We ran B2GP-PLYP-D3(BJ)//ωB97X-D3(BJ) on electron-impact ion-pair formation from gas-phase Ru(OAc)₂ yielding Ru(OAc)⁺ and OAc⁻ (remark: not checked against measurements) and found that its thermodynamic energy threshold E_thr at 0 K is 8.75 eV. When the gas-phase negative-ion formation process ClF + e⁻ → F⁻ + Cl is calculated with r2SCAN-D4//ωB97X-D3(BJ) (remark: not checked against measurements), the thermodynamic energy threshold E_thr at 0 K is -0.69 eV. We ran B2GP-PLYP-D3(BJ)//ωB97X-D3(BJ) on the gas-phase negative-ion formation process PtH + e⁻ → H⁻ + Pt (remark: not checked against measurements; a ground state's spin is unsure) and found that its thermodynamic energy threshold E_thr at 0 K is 2.87 eV. When the gas-phase dissociative electron attachment e⁻ + HfOBr2 → HfBr2⁻ + O is calculated with B2GP-PLYP-D3(BJ)//ωB97X-D3(BJ) (remark: not checked against measurements), the thermodynamic energy threshold E_thr at 0 K is 6.00 eV. When the gas-phase dissociative ionization e⁻ + Si(OMe)2(OEt) → Si(OMe)(OEt)⁺ + OCH3 + 2 e⁻ is calculated with B2GP-PLYP-D3(BJ)//ωB97X-D3(BJ) (remark: not checked against measurements), the thermodynamic energy threshold E_thr at 0 K is 11.17 eV. When the gas-phase dissociative ionization e⁻ + CuCp(NH3) → CuCp + NH3⁺ + 2 e⁻ is calculated with PBE0-D3(BJ)//ωB97X-D3(BJ) (remark: not checked against measurements), the thermodynamic energy threshold E_thr at 0 K is 11.48 eV. We ran PBE0-D3(BJ)//ωB97X-D3(BJ) on the gas-phase dissociative ionization e⁻ + GaH2(NHMe) → GaH2⁺ + NHMe + 2 e⁻ (remark: not checked against measurements) and found that its thermodynamic energy threshold E_thr at 0 K is 10.59 eV. We ran ωB97M-V//ωB97X-D3(BJ) on the gas-phase electron-impact dissociative ionization ScO(OH) + e⁻ → OH⁺ + ScO + 2e⁻ (remark: not checked against measurements) and found that its thermodynamic energy threshold E_thr at 0 K is 17.76 eV. We ran PBE0-D3(BJ)//ωB97X-D3(BJ) on the gas-phase dissociative electron attachment e⁻ + HOF → OH + F⁻ (remark: not checked against measurements) and found that its thermodynamic energy threshold E_thr at 0 K is -1.28 eV. We ran CCSD(T)//ωB97X-D3(BJ) on the fragmentation of an isolated AlCl(PH₃) molecule into AlCl⁻ and PH₃ upon electron attachment (remark: not checked against measurements) and found that its thermodynamic energy threshold E_thr at 0 K is -0.07 eV. When electron-impact ion-pair formation from gas-phase Hf(NH₂)₂ yielding Hf(NH₂)⁺ and NH₂⁻ is calculated with B2GP-PLYP-D3(BJ)//ωB97X-D3(BJ) (remark: not checked against measurements; the spin-orbit correction may lower a closed shell slightly too much), the thermodynamic energy threshold E_thr at 0 K is 10.10 eV. We ran B2GP-PLYP-D3(BJ)//ωB97X-D3(BJ) on electron-impact ion-pair formation from gas-phase SnH₃(NH₂) yielding SnH₃⁺ and NH₂⁻ (remark: not checked against measurements) and found that its thermodynamic energy threshold E_thr at 0 K is 10.03 eV.